First-principles data

Formula	Symmetry	Method	Result
InAl2N3	Cmc21, no. 36	HSE06 hybrid DFT	calculated least direct gap 3.54 eV; calculated band gap with spin-orbit coupling 3.54 eV
TiFe6Ge6(0001)	P6/mmm, no. 191	r2SCAN meta-GGA	work function 5.09 eV